Simulation summary

DFT-PBEsol predicts that BaAg2AlSn (Imm2) has a calculated bandgap of 0.00 eV.

DFT-PBEsol gives FrRbKH3 (C2/m) a speed of sound (shear waves, polycrystal) of 1.560 km s⁻¹, a θ_D from elastic constants of 171.7 K and an orientationally averaged effective hole mass (harmonic average) of 0.724 m_e.